Calculated properties

When (0001) cleavage with Te replacing Ru atoms at the fracture plane in ruthenium [P6$_{3}$/mmc, hexagonal] (1 Te per 4 primitive in-plane unit cells (planar density 3.95 × 10¹⁴ cm⁻²), electrically neutral cell, fracture plane between layers initially 2.13 Å apart) is calculated with r²SCAN (remark: not checked against measurements), the relaxed work of separation (both faces together) is 3.85 J/m².